Simulation summary

formula	space group	system	functional	remark	result
the reaction MoCp(CO)2(NO)* → Mo(CO)2(NO)* + (Cp)* on Mo(321) precovered with 10.8 NH per nm²	-	1.67 nm² cell	harmonic transition-state theory on rev-vdW-DF2	this method missed its lab check on clean surfaces' barriers; the barrier may be far too high, as the path may not begin at the reactant's lowest pose; only an estimate, as no saddle converged; may be too fast, as any rise to the separated fragments isn't counted	decadic logarithm of the reactive sticking coefficient at 300 °C in the absence of blocking by the layer -9.2
clean (001) facet of m-WO₃	-	etch step *OH + *OH → *O + H2O(g) (H2O forming from OH and a neighbouring OH; once the site has reacted with 2 HCl), 1.08 nm² supercell	rev-vdW-DF2//r2SCAN+rVV10	not checked against measurements; the initial surface may have a lower form	overall reaction energy to the desorbed products 1.18 eV
the reaction Ti(CH3)Cl3* → TiCl3* + CH3* on Si-terminated C54-TiSi2(111) precovered with 8.8 CH3 per nm²	-	1.36 nm² cell	harmonic transition-state theory on r2SCAN+rVV10//rev-vdW-DF2	the same calculation in rev-vdW-DF2 missed its lab check on clean surfaces' barriers; the surface itself rearranges; the layer rearranges into a higher form than its reference, and a lower one may exist; may include a further rebuilding of the surface; only an estimate, as no saddle converged; may be too fast, as any rise to the separated fragments isn't counted	decadic logarithm of the reactive sticking coefficient at 300 °C in the absence of blocking by the layer -20.3
amorphous In-Zn mixed oxide with a molar In-to-Zn ratio of 1:2	-	O atom (bonded to 1 In and 4 Zn; 1.98 Å from the defect) at interstitial H (charge +1; as a hydroxyl; nearest metals Zn at 2.4 Å, Zn at 2.5 Å, Zn at 2.5 Å, In at 2.6 Å and Zn at 2.6 Å)	HSE06 on r2SCAN geometries	such values missed their lab check; a learned potential made the glass; the sign means little, as η is near 1	¹⁷O NMR quadrupolar coupling parameter C_Q 1.34 MHz
3C-SiC	-	complex of a C-on-Si antisite and a C-on-Si antisite, 3C polytype, charge +1, spin 1/2, about Cs symmetry, nucleus: Si with 4 C at 1.87 to 1.90 Å, 1.9 Å from the atom with the most spin, mean of 2 alike	HSE06 hybrid DFT	the isotropic part lacks core polarization	weakest principal silicon-29 hyperfine coupling 30.9 MHz; middle principal silicon-29 HFC value by magnitude 31.0 MHz; ²⁹Si principal hyperfine coupling constant of largest magnitude 33.7 MHz
reaction Al(acac)Cl* → AlCl* + acac* on Al-terminated NiAl(100)	-	acac: acetylacetonate	optB88-vdW//rev-vdW-DF2	the same calculation in rev-vdW-DF2 missed its lab check; the saddle has no imaginary mode on a rigid slab	activation barrier relative to the adsorbed reactant 1.03 eV
H₃PO₄-assisted aqueous hydrolysis of the B-N bond in the boron nitride cluster model B(NH₂)₂-NHB(NH₂)₂	-	3 additional explicit water molecules, 1 M etchant, associative mechanism	ωB97M-V/SMD//B3LYP-D4	this method missed its lab check; probably overstates the barrier, as another protonated group would leave first	gas-phase ΔEel part of the activation Gibbs energy at 25 °C 86.9 kJ mol⁻¹; continuum solvation term of the activation Gibbs energy ΔG‡ at 25 °C -7.5 kJ mol⁻¹; zero-point energy contribution to the Gibbs free energy of activation at 25 °C -13.9 kJ mol⁻¹; ΔH_therm contribution to ΔG‡(25 °C) -0.7 kJ mol⁻¹; ΔG‡ − ΔH‡ at 25 °C (entropic term, −TΔS‡) 0.8 kJ mol⁻¹
CuAu-I GaAlAs₂	-	Al-site Re, atomically ordered alloy	r2SCAN meta-GGA	the spin is unsure	unpaired-spin count for q = +2 2; unpaired-spin count for q = +1 1; unpaired-spin count for q = 0 0.0; unpaired-spin count for q = -1 1; local magnetic moment on the Re atom in charge state +2, within its PAW sphere 1.44 μB; local magnetic moment on the Re atom in charge state +1, within its PAW sphere 0.78 μB
Al1 Mo3	#223	vanadium diffusion via vacancies, Mo-site substitutional–vacancy pair, vacancy also on the Mo site	optB86b-vdW on r2SCAN geometries	the same calculation in r2SCAN missed its lab check; an upper bound	diffusion activation energy at constant vacancy concentration 3.15 eV
amorphous mixed oxide of indium, gallium and zinc in the atomic proportions 2:1:1	-	Zn atom (bonded to 4 O; 3.31 Å from the defect) at an O vacancy (charge +2; the missing O was bonded to 1 In, 2 Ga and 1 Zn; nearest metals Ga at 2.1 Å, Ga at 2.3 Å, In at 2.7 Å, Ga at 3.0 Å and Zn at 3.0 Å)	HSE06 on r2SCAN geometries	such values missed their lab check; a learned potential made the glass; includes a lasting rearrangement of the glass; the sign means little, as η is near 1	⁶⁷Zn C_Q -16.5 MHz
bilayer of α-In2Se3-type Al2Se3 (fourfold side down) midway between AbBcA BaAcB and AbBcA CbBaC stacking	-	site letters run upward through the stack, cations lowercase and anions uppercase	rev-vdW-DF2	not checked against measurements; rough, as the gap is nearly or fully closed	electrostatic potential offset between vacuum plateaus (top minus bottom) -3299.9 mV
the reaction Al(N(CH3)2)* → Al* + N(CH3)2* on Al/Rh-terminated RhAl(110) precovered with 5.9 P per nm²	-	1.01 nm² cell	r2SCAN+rVV10//rev-vdW-DF2	the same calculation in rev-vdW-DF2 missed its lab check on clean surfaces' barriers; the barrier may be too high, as the path starts above the reactants' lowest state; the surface itself rearranges	ΔETS relative to the clean surface (gas-phase reference for both) -0.40 eV
bare Ta(110)	-	ordered monolayer of the alkyne C12H5F17 (R-C≡CH → RCC* + ½ H2, R = 1H,1H,2H,2H-perfluorodecyl), 3.26 molecules per nm², 1 per cell	r2SCAN+rVV10 on rev-vdW-DF2 geometries	not checked against measurements	monolayer formation energy per molecule from the uncoated substrate and the vapor (negative values favorable) -5.22 eV; substrate work function before coating 4.99 eV
reaction Rh(MeCp)(chd)* → Rh(MeCp)* + chd* on Rh(111) precovered with 10.2 H per nm²	-	1.57 nm² cell, chd: 1,3-cyclohexadiene	harmonic transition-state theory on optB88-vdW//rev-vdW-DF2	the same calculation in rev-vdW-DF2 missed its lab check on clean surfaces' barriers; the saddle is mainly another motion than the bond's breaking; may be too fast, as any rise to the separated fragments isn't counted	log10 of the forward rate coefficient in s⁻¹ at 200 °C -0.8; log10 of the forward rate coefficient in s⁻¹ at 300 °C 1.6; log10 of the forward rate coefficient in s⁻¹ at 400 °C 3.2
single Cu adatom on monolayer h-BN under 1.5% of biaxial tension	-	-	transition-state theory on rev-vdW-DF2 with r2SCAN+rVV10's prefactor	the same calculation in r2SCAN+rVV10 missed its lab check on barriers; only a scale, as the barrier is under 3 kT	k_hop per path along the easiest direction (T = 100 °C) 1e+11 s⁻¹; k_hop per path along the easiest direction (T = 250 °C) 2.3e+11 s⁻¹; k_hop per path along the easiest direction (T = 400 °C) 3.7e+11 s⁻¹
wurtzite ZnO	-	complex of Zn-site Na and Zn-site In, lowest-energy structure taken separately for each charge	HSE06 hybrid DFT	not checked against measurements	change in defect formation energy at -1.5% volumetric strain under hydrostatic deformation, charge state 0 160 meV; change in defect formation energy at +1.5% volumetric strain under hydrostatic deformation, charge state 0 -159 meV; ΔE_form (-2% biaxial strain, (001) plane, q = 0) 270 meV; ΔE_form (+2% biaxial strain, (001) plane, q = 0) -317 meV; formation energy at -1% strain under [100] uniaxial stress relative to the unstrained crystal, charge state 0, energetically most favourable orientation 39 meV; formation energy at +1% strain under [100] uniaxial stress relative to the unstrained crystal, charge state 0, energetically most favourable orientation -44 meV
O-deficient site (V_O) with added N close to the a-SiO₂/a-InGaZnO₄ interface	-	d_int = 5.6 Å (in a-SiO₂, from interface #1)	HSE06 hybrid DFT	one site in one model; the passivant doesn't stay bonded at the defect; includes a wider rearrangement of the stack; an unsure charge correction; its depth differs with its charge; this method missed its lab check	(+5/+3) charge transition level above the VBM of amorphous InGaZnO₄ 0.32 eV
threefold-coordinated Ge atom with one dangling bond and three Ge neighbours, near the interface between GeO₂ and Ge(001)	-	0.9 Å into the Ge from interface 1, total charge 0, reaction: Ge-F + H2O → Ge-OH + HF	r2SCAN+rVV10	one path at one site in one model; HSE06 and r2SCAN have different tops; not checked against measurements	forward activation energy 1.03 eV; activation energy of the reverse reaction 0.79 eV
amorphous Ga-Zn mixed oxide with a molar Ga-to-Zn ratio of 5:1	-	Ga atom (neighbours O at 1.80, 1.86 and 1.91 Å; H at 1.66 Å; nearest metal Ga at 2.95 Å; 1.6 Å from the defect) at an O vacancy holding one H (charge +1; as H on metal; the missing O was bonded to 3 Ga; nearest metals Ga at 1.6 Å, Ga at 1.9 Å, Ga at 3.0 Å, Ga at 3.2 Å and Ga at 3.6 Å)	r2SCAN meta-GGA	such values missed their lab check; a learned potential made the glass; includes a lasting rearrangement of the glass	quadrupole interaction constant C_Q of the ⁷¹Ga nucleus -26.5 MHz; η (EFG) 0.51
β-Si₃N₄	#176	Si-site Zn, charge state 0, 2 unpaired spins, isotropic average	PBEsol (partly with r2SCAN force constants) + T-matrix and Boltzmann transport	the same calculation in r2SCAN missed its lab check; leaves out scattering by the defect's spin or reorientation; may not be converged in the phonon mesh; this method makes the pure crystal's conductivity far too high; the force constants are rough; sensitive to a small gap between the defect's levels	lattice thermal conductivity at 300 K for a defect concentration of 1 × 10¹⁷ cm⁻³ 162 W/m·K; κ_lat(300 K) at a defect concentration of 1×10¹⁸ cm⁻³ 156 W/m·K; lattice thermal conductivity κl (300 K, 1e19 defects/cm³) 119 W/m·K; lattice thermal conductivity at 300 K for a defect concentration of 1 × 10²⁰ cm⁻³ 53.6 W/m·K
CHCHCCHCH₂CHC* → CCHCH₂CHCCHC* + H* on Pt(111)	-	-	rev-vdW-DF2	not checked against measurements	reaction energy E_rxn, non-interacting separate adsorbates 0.22 eV
hexagonal La₂O₃	#164	complex of La-site Zr and La-site Hf, charge 0, on the O site with 4 La at 2.37 to 2.45 Å, atom: O with 1 Hf at 2.08 Å, 1 Zr at 2.18 Å and 2 La at 2.48 to 2.49 Å, 2.1 Å from the defect	r2SCAN meta-GGA	-	ground-state partial charge on oxygen from Bader analysis -1.38 e; defect-induced change in the Bader charge on oxygen -0.02 e
Al vacancy near the interface of pseudomorphic Al₀.₂₅Ga₀.₇₅N on GaN(0001)	-	1.6 Å into the Al0.25Ga0.75N from interface 1, the Ga face, (0001), of GaN against Al0.25Ga0.75N, at a site bonded to 4 N, Fermi level at the VBM of GaN, against fcc Al	r2SCAN meta-GGA	one site in one model; a broken-symmetry spin state; not checked against measurements	defect formation energy E_f for q = +1 9.30 eV
Ir(111) slab with a p(2×2) array of O adatoms in threefold fcc positions (¼ monolayer)	-	surface Ir atom (bonded to 9 Ir, and to N of the adsorbate; 1.1 Å below the adsorbate-free surface's top heavy atom) beside reacted SiH3(NMe2) (split into C2H7NSi (on Ir and O), H (on Ir) and OH (with O from the slab, with no bond to the surface)), θ = 0.98 nm⁻²	r2SCAN on r2SCAN+rVV10 geometries	other products may be lower	initial-state Bader charge of Ir (no core hole) 0.13 e; Q_Bader of Ir (final state, incl. core-hole charge) -0.03 e